First-principles data

r2SCAN+SOC gives YAgSb$_{2}$ (space group P4/nmm, tetragonal) (r2SCAN structure) a ⟨v$_{F}$⟩ of 9.23 ×10⁵ m/s.